hexagonal PtCoFe₂ in P6̄m2, keeping the Fe₂CoNi lattice / PBEsol / calculated band gap Eg: 0.00 eV